Within HSE06+D3(BJ), monoclinic Mo2ZrO8 (C2/m, No. 12) (shear strain of +1.12% between the [100] and [010] directions) is found to have a calculated VBM–CBM gap of 4.71 eV. Within DFT-HSE06, Ba2LaRuO6 (R-3) (+1.5% biaxial strain in the (0001) plane) (remark: not the ground state) is found to have an ε⊥ (normal to the (0001) plane) of -1.536 %. cubic ZrHf3CN3 (Pm-3m, No. 221) ((110) biaxial strain, ε = +0.8%) was studied in DFT (LDA), where its DOS within ~0.2 eV of EF equals 0.279 states/eV per atom. Within DFT-HSE06, scheelite-type BaWO4 (I41/a) (at 1.5 GPa) is found to have a calculated minimum direct band gap of 6.388 eV.